PBEsol+DMFT predicts that the Ta-Ni compound TaNi₅ in #189 has a largest lasting moment of a d shell in the paramagnet of 0.096 μB, a largest instantaneous moment of a d shell of 1.038 μB and a mass enhancement of the quasiparticles of 1.415. PBEsol+DMFT gives Ti₃VCN in #38 a largest lasting moment of a d shell in the paramagnet of 0.189 μB, a largest instantaneous moment of a d shell of 1.827 μB and a mass enhancement of the quasiparticles of 1.221. PBEsol+DMFT predicts that the lanthanum molybdenum nitride LaMoN₂ in #166 has a largest lasting moment of a d shell in the paramagnet of 0.332 μB, a largest instantaneous moment of a d shell of 1.772 μB and a mass enhancement of the quasiparticles of 1.226. PBEsol+DMFT gives the Ca-Ni-Ga compound CaNi₂Ga in #194 a largest lasting moment of a d shell in the paramagnet of 0.055 μB, a largest instantaneous moment of a d shell of 0.949 μB and a mass enhancement of the quasiparticles of 1.259. PBEsol+DMFT predicts that Mn2NiAl3 in P4/mmm has a largest lasting moment of a d shell in the paramagnet of 2.194 μB and a largest instantaneous moment of a d shell of 2.715 μB. PBEsol+DMFT predicts that the Co-Ag-Sn compound Co₄AgSn₅ in #123 has a largest lasting moment of a d shell in the paramagnet of 0.359 μB, a largest instantaneous moment of a d shell of 1.375 μB and a mass enhancement of the quasiparticles of 1.583. PBEsol+DMFT gives OsPt4Ni3 in I4/mmm a largest lasting moment of a d shell in the paramagnet of 0.357 μB, a largest instantaneous moment of a d shell of 1.070 μB and a mass enhancement of the quasiparticles of 1.523. PBEsol+DMFT predicts that ScNi2Ga in Cmcm has a largest lasting moment of a d shell in the paramagnet of 0.043 μB, a largest instantaneous moment of a d shell of 1.000 μB and a mass enhancement of the quasiparticles of 1.160. PBEsol+DMFT predicts that YRu4Si6 in I-42m has a largest lasting moment of a d shell in the paramagnet of 0.055 μB, a largest instantaneous moment of a d shell of 1.418 μB and a mass enhancement of the quasiparticles of 1.067. PBEsol+DMFT gives LuMn2Ge2 in I4/mmm a largest lasting moment of a d shell in the paramagnet of 2.914 μB and a largest instantaneous moment of a d shell of 3.239 μB. PBEsol+DMFT gives VNbCN in C2/m a largest lasting moment of a d shell in the paramagnet of 0.185 μB, a largest instantaneous moment of a d shell of 1.776 μB and a mass enhancement of the quasiparticles of 1.247. PBEsol+DMFT predicts that the V-Pd compound VPd₇ in #225 has a largest lasting moment of a d shell in the paramagnet of 1.553 μB, a largest instantaneous moment of a d shell of 2.385 μB and a mass enhancement of the quasiparticles of 1.623. PBEsol+DMFT predicts that Mn2AlB2 MAB phase in Cmmm has a largest lasting moment of a d shell in the paramagnet of 0.486 μB, a largest instantaneous moment of a d shell of 1.872 μB and a mass enhancement of the quasiparticles of 1.649. PBEsol+DMFT gives TiIr in Pm-3m a largest lasting moment of a d shell in the paramagnet of 0.176 μB, a largest instantaneous moment of a d shell of 1.585 μB and a mass enhancement of the quasiparticles of 1.113. PBEsol+DMFT predicts that Ru3CoAgAl4 in Fmm2 (+1.2% biaxial strain in the (001) plane) has a largest lasting moment of a d shell in the paramagnet of 1.473 μB, a largest instantaneous moment of a d shell of 1.814 μB and a mass enhancement of the quasiparticles of 2.258. PBEsol+DMFT predicts that the chromium molybdenum nitride CrMoN₂ in #123 (at 9 GPa) has a largest lasting moment of a d shell in the paramagnet of 2.067 μB and a largest instantaneous moment of a d shell of 2.623 μB. PBEsol+DMFT predicts that the rubidium titanium fluoride Rb₂TiF₅ in #123 has a largest lasting moment of a d shell in the paramagnet of 0.974 μB and a largest instantaneous moment of a d shell of 1.218 μB. PBEsol+DMFT gives MnFeCo₃PtNi₂ in #10 (+2.4% biaxial strain in the (001) plane) a largest lasting moment of a d shell in the paramagnet of 3.347 μB and a largest instantaneous moment of a d shell of 3.559 μB. PBEsol+DMFT gives PdCuAsO in #129 a largest lasting moment of a d shell in the paramagnet of 0.392 μB, a largest instantaneous moment of a d shell of 0.862 μB and a mass enhancement of the quasiparticles of 1.773. PBEsol+DMFT predicts that the Cr-Ni-Au compound Cr₂NiAu in #123 has a largest lasting moment of a d shell in the paramagnet of 2.678 μB and a largest instantaneous moment of a d shell of 3.204 μB. PBEsol+DMFT gives ZrTiSe₃Te in #8 (at 3 GPa) a largest lasting moment of a d shell in the paramagnet of 0.075 μB, a largest instantaneous moment of a d shell of 1.500 μB and a mass enhancement of the quasiparticles of 1.075. PBEsol+DMFT gives bcc iron in #229 (-2.4% uniaxial strain along [111]) a largest lasting moment of a d shell in the paramagnet of 1.605 μB and a largest instantaneous moment of a d shell of 2.255 μB. PBEsol+DMFT gives the Fe-Pt-Ni compound FePt₆Ni in #123 (+4.5% biaxial strain in the (001) plane, other dimensions held) a largest lasting moment of a d shell in the paramagnet of 2.853 μB and a largest instantaneous moment of a d shell of 2.991 μB. PBEsol+DMFT predicts that MnFeGe2 in P4/mmm has a largest lasting moment of a d shell in the paramagnet of 0.736 μB, a largest instantaneous moment of a d shell of 2.053 μB and a mass enhancement of the quasiparticles of 1.677. PBEsol+DMFT gives A15 Nb₃Au (-3% biaxial strain in the (111) plane) a largest lasting moment of a d shell in the paramagnet of 0.175 μB, a largest instantaneous moment of a d shell of 1.752 μB and a mass enhancement of the quasiparticles of 1.149. PBEsol+DMFT gives the Ta-Rh-Al compound TaRh₂Al in #123 a largest lasting moment of a d shell in the paramagnet of 0.000 μB, a largest instantaneous moment of a d shell of 1.185 μB and a mass enhancement of the quasiparticles of 1.040. PBEsol+DMFT predicts that A15 trimolybdenum silicide has a largest lasting moment of a d shell in the paramagnet of 0.000 μB, a largest instantaneous moment of a d shell of 1.739 μB and a mass enhancement of the quasiparticles of 1.093. PBEsol+DMFT gives the Fe-Co-Sn compound Fe₄CoSn₂ in #166 (at 3 GPa) a largest lasting moment of a d shell in the paramagnet of 2.218 μB and a largest instantaneous moment of a d shell of 2.532 μB. PBEsol+DMFT gives V₂CSb in #194 (+3% biaxial strain in the (0001) plane) a largest lasting moment of a d shell in the paramagnet of 0.263 μB, a largest instantaneous moment of a d shell of 1.839 μB and a mass enhancement of the quasiparticles of 1.273. PBEsol+DMFT predicts that Ti4Ru2Fe4Ir2Zn3Ga in Fmm2 (at 4 GPa) has a largest lasting moment of a d shell in the paramagnet of 1.406 μB, a largest instantaneous moment of a d shell of 2.119 μB and a mass enhancement of the quasiparticles of 1.985. PBEsol+DMFT gives the Fe-Co-Ga compound FeCoGa in #156 a largest lasting moment of a d shell in the paramagnet of 2.400 μB and a largest instantaneous moment of a d shell of 2.652 μB. PBEsol+DMFT gives WV₂S₂Se₄ in #156 a largest lasting moment of a d shell in the paramagnet of 0.552 μB, a largest instantaneous moment of a d shell of 1.862 μB and a mass enhancement of the quasiparticles of 1.566.